First-principles data

At the DFT-PBE level, hexagonal Ag3I2Br [#187] shows an E_f of -0.27 eV per atom. At the DFT-PBE level, monoclinic SnGe2Se3 [#12] (pressure: 6 GPa) shows an a-axis length of 20.64 Å, a cell length b of 3.969 Å, a c of 6.907 Å, a density of 6.230 g/cm^3, a nearest-neighbor distance averaged over all atoms of 2.768 Å and a minimum first-shell distance around Ge of 2.735 Å.